First-principles data

[PET-OMat-S (machine-learned potential)] Pt-Au compound PtAu (#187): ΔH_f = 0.04 eV/atom